Calculated properties

Ta5W2 (R-3m)
functional: PET-OMAD-S (machine-learned potential)
softest optical mode frequency at q = 0 (negative if unstable): 87.34 1/cm

Mn2CuMoO6 (R3)
functional: DFT-r2SCAN
remark: doubtful
softest optical mode frequency at q = 0 (negative if unstable): -73.41 1/cm

Mg4S4SnTe (R3m)
functional: DFT-PBEsol
softest optical mode frequency at q = 0 (negative if unstable): 60.45 1/cm

Ag2BeGeSeTe3 (P1), +3% (001) biaxial strain
functional: DFT-PBEsol
softest optical mode frequency at q = 0 (negative if unstable): 28.02 1/cm

Ge3S5Se (Cm)
functional: rVV10
softest optical mode frequency at q = 0 (negative if unstable): 61.08 1/cm

Sr2IrCd (Cm), +0.75% biaxial strain in the (001) plane
functional: DFT-r2SCAN
softest optical mode frequency at q = 0 (negative if unstable): 76.42 1/cm

CaGeMg (F-43m)
functional: PET-OMat-S (machine-learned potential)
softest optical mode frequency at q = 0 (negative if unstable): 194.1 1/cm
directionally averaged lattice thermal conductivity κL at 300 K: 3.453 W/mK
direction-averaged lattice contribution to the thermal conductivity at 300 K with every element isotopically pure: 3.522 W/mK

Sr3GaO (Pm-3m)
functional: PET-OMAD-S (machine-learned potential)
softest optical mode frequency at q = 0 (negative if unstable): 72.82 1/cm

LaSr4 (R-3m)
functional: DFT-HSE06
softest optical mode frequency at q = 0 (negative if unstable): 62.55 1/cm

ClF2K (C2/m)
functional: DFT-PBEsol
softest optical mode frequency at q = 0 (negative if unstable): 91.87 1/cm
mean electronic dielectric constant ε∞: 2.129
isotropically averaged refractive index n(λ → ∞): 1.459

K2SbO3F (I4mm)
functional: DFT-r2SCAN
softest optical mode frequency at q = 0 (negative if unstable): 132.7 1/cm
mean electronic dielectric constant ε∞: 2.995
isotropically averaged refractive index n(λ → ∞): 1.730
ne − no: -0.135

F6MoNi (R-3)
functional: DFT-HSE06
softest optical mode frequency at q = 0 (negative if unstable): 98.27 1/cm

BaWF6 (Fm-3m), +1% uniaxial strain along [001]
functional: DFT-PBEsol
softest optical mode frequency at q = 0 (negative if unstable): 31.27 1/cm

Mo3SSe4Te (Cm)
functional: r2SCAN+D3(BJ)
softest optical mode frequency at q = 0 (negative if unstable): 87.69 1/cm

K2PtS2 (Cmc2_1)
functional: DFT-PBEsol
softest optical mode frequency at q = 0 (negative if unstable): 21.31 1/cm
mean electronic dielectric constant ε∞: 5.413
isotropically averaged refractive index n(λ → ∞): 2.326

CuGaPt2 (P4/mmm)
functional: DFT-HSE06
softest optical mode frequency at q = 0 (negative if unstable): 93.68 1/cm

TaNb2Mo3 (Amm2)
functional: DFT-PBEsol
softest optical mode frequency at q = 0 (negative if unstable): 128.0 1/cm
electron-phonon coupling constant λ: 0.308
electronic mean free path at T = 300 K: 12.91 nm

CuNiTe (F-43m), P = 5 GPa
functional: DFT-r2SCAN
softest optical mode frequency at q = 0 (negative if unstable): 133.1 1/cm

MoP4TaV2 (Pmm2)
functional: PET-OMat-S (machine-learned potential)
softest optical mode frequency at q = 0 (negative if unstable): 83.43 1/cm

Cu2LuTe4Y (P2/m)
functional: DFT-PBEsol
softest optical mode frequency at q = 0 (negative if unstable): 44.04 1/cm

BMg3N3 (P4/mmm), +1.5% (001) biaxial strain
functional: vdW-DF-cx
softest optical mode frequency at q = 0 (negative if unstable): 146.1 1/cm

AsPTa2 (R3m)
functional: MACE-MPA-0 (machine-learned potential)
softest optical mode frequency at q = 0 (negative if unstable): 88.23 1/cm

LiBiOSe (P4/nmm)
functional: rVV10
softest optical mode frequency at q = 0 (negative if unstable): 38.11 1/cm

Au4BaPt (Cmmm), P = 2 GPa
functional: HISS
softest optical mode frequency at q = 0 (negative if unstable): 45.37 1/cm